crystal & case & method & remark & C_Q (e²qQ/h) of ⁷¹Ga [MHz] \\
\hline
amorphous oxide of Ga and Zn in the atomic ratio 1:1 & Ga atom (bonded to 6 O at 1.92 to 2.27 Å), undefected host, quenched structure no. 7 & LAK on r2SCAN geometries & such values missed their lab check; a learned potential made the glass & 13.7 \\